Within r²SCAN, LaMoAsO [P4/nmm] is found to have a ΔH_f of -1.98 eV/atom.
Within r2SCAN+rVV10, Cs2LaBr5 [P2_1/m, monoclinic] is found to have a ΔH_f of -2.17 eV/atom.